Computed values

Q: What does DFT-r2SCAN give for Si at the Ge position (Si$_{\mathrm{Ge}}$) in AuLaSrGe [F-43m, cubic] (1 of 8 replaced)?
A: The substitution energy E$_{sub}$ is 0.5 eV.

Task: estimate the PET-OMAD-S (machine-learned potential) result for Al substituting for Zn (site 3 of 5) in CdZn5S3Se3 [Cm] (1 in 15).
Answer: substitution energy E$_{sub}$ -0.1 eV

Task: estimate the DFT-HSE06 result for Pb at the In position (Pb$_{\mathrm{In}}$) in InSrB$_2$O$_6$ [R-3, rhombohedral] (1 of 4 replaced).
Answer: substitution energy E$_{sub}$ 0.1 eV

Q: What does N12 give for Pt substituting for Mo (site 2 of 2) in MoN [P63/mmc] (1 in 16) (remark: doubtful: it includes the strain energy of another functional's geometry)?
A: The substitution energy E$_{sub}$ is 4.6 eV.

Task: estimate the rVV10 result for As at the S position (As$_{\mathrm{S}}$) (site 1 of 2) in ZrS$_2$ (zirconium disulfide) [P6$_3$mc, hexagonal] (1 of 16 replaced).
Answer: substitution energy E$_{sub}$ 2.8 eV

Q: What does DFT (LDA) give for Te substituting for Se (3-fold site) in LaZr4Se8 [R-3m] (1 in 16) (remark: doubtful: it includes the strain energy of another functional's geometry)?
A: The substitution energy E$_{sub}$ is 0.7 eV.

Task: estimate the PET-OMat-S (machine-learned potential) result for Lu at the Y position (Lu$_{\mathrm{Y}}$) in hexagonal Y$_3$Ge$_5$ [P-62c, hexagonal] (1 of 12 replaced).
Answer: substitution energy E$_{sub}$ 0.3 eV

Task: estimate the OFR2 result for O at the N position (O$_{\mathrm{N}}$) (site 2 of 2) in Sc$_3$MgN [P1, triclinic] (1 of 6 replaced) (remark: doubtful: it includes the strain energy of another functional's geometry).
Answer: substitution energy E$_{sub}$ -1.9 eV

Q: What does r2SCAN+SOC give for Ga substituting for Al (site 3 of 4) in Ti3Al7 [P-1] (1 in 21) (remark: doubtful: it includes the strain energy of another functional's geometry)?
A: The substitution energy E$_{sub}$ is 0.0 eV.

Q: What does r2SCAN+rVV10 give for As at the Se position (As$_{\mathrm{Se}}$) (site 2 of 3) in ordered InSe$_{0.5}$S$_{0.5}$ [P3m1, trigonal] (1 of 9 replaced)?
A: The substitution energy E$_{sub}$ is 1.9 eV.

Q: What does DFT-r2SCAN give for Al at the Sn position (Al$_{\mathrm{Sn}}$) (next to 3 Ge and 1 Sn) in ordered Sn$_{0.375}$Ge$_{0.375}$Si$_{0.25}$ [Pm, monoclinic] (1 of 12 replaced)?
A: The substitution energy E$_{sub}$ is 0.1 eV.

Q: What does DFT-r2SCAN give for I at the Se position (I$_{\mathrm{Se}}$) in YNaSSe [R3m, rhombohedral] (1 of 7 replaced)?
A: The substitution energy E$_{sub}$ is 1.7 eV.

Q: What does MACE-MPA-0 (machine-learned potential) give for Al at the In position (Al$_{\mathrm{In}}$) (4-fold site) in In$_2$Pt$_2$Sr [P-1, triclinic] (1 of 12 replaced)?
A: The substitution energy E$_{sub}$ is -0.5 eV.

Q: What does DFT-PBEsol give for H substituting for O (site 1 of 6) in Y4Zr3O12 [P-1] (1 in 24)?
A: The substitution energy E$_{sub}$ is 5.6 eV.

Q: What does PET-OMAD-S (machine-learned potential) give for Ca substituting for Sc in Y4ScAs5 [I4/m] (1 in 4)?
A: The substitution energy E$_{sub}$ is 0.6 eV.

Task: estimate the DFT-HSE06 result for Re substituting for Au in purple plague (AuAl2) [Fm-3m] (1 in 16) (remark: doubtful).
Answer: substitution energy E$_{sub}$ 2.2 eV

Task: estimate the r2SCAN+SOC result for Ta at the Sc position (Ta$_{\mathrm{Sc}}$) in rocksalt scandium monosulfide [Fm-3m, cubic] (1 of 16 replaced).
Answer: substitution energy E$_{sub}$ 3.7 eV

Q: What does PET-OMAD-S (machine-learned potential) give for Ge at the Sn position (Ge$_{\mathrm{Sn}}$) (site 1 of 2) in SnS$_2$ (tin disulfide) [R-3m, rhombohedral] (1 of 12 replaced) (remark: doubtful: it includes the strain energy of another functional's geometry)?
A: The substitution energy E$_{sub}$ is 0.7 eV.

Task: estimate the r2SCAN+D3(BJ) result for Sb substituting for Se (site 3 of 7) in InGa7TeSe7 [P3m1] (1 in 21).
Answer: substitution energy E$_{sub}$ 2.0 eV

Task: estimate the MACE-MPA-0 (machine-learned potential) result for Au substituting for Pd (site 1 of 5) in MgHf3Pd12 [P4/mmm] (1 in 24).
Answer: substitution energy E$_{sub}$ 0.0 eV

Q: What does PBEsol+D3(BJ) give for Sn at the Cu position (Sn$_{\mathrm{Cu}}$) in chalcopyrite copper aluminum diselenide [I-42d, tetragonal] (1 of 10 replaced) (remark: doubtful: it includes the strain energy of another functional's geometry)?
A: The substitution energy E$_{sub}$ is 2.0 eV.

Task: estimate the SevenNet-0 (machine-learned potential) result for vanadium at the Ti position in ZnTi$_2$N [P6$_3$/mmc, hexagonal] (1 of 16 replaced).
Answer: substitution energy E$_{sub}$ 1.1 eV

Task: estimate the DFT-HSE06 result for Zr at the Ti position (Zr$_{\mathrm{Ti}}$) (next to 6 N) in MoTiCN [P-3m1, trigonal] (1 of 8 replaced).
Answer: substitution energy E$_{sub}$ 0.6 eV

Task: estimate the PET-MAD-S 1.6 (machine-learned potential) result for Pb at the As position (Pb$_{\mathrm{As}}$) (site 1 of 2) in ordered Ta$_{0.5}$Nb$_{0.5}$As$_{0.5}$P$_{0.5}$ [Cc, monoclinic] (1 of 8 replaced).
Answer: substitution energy E$_{sub}$ 3.2 eV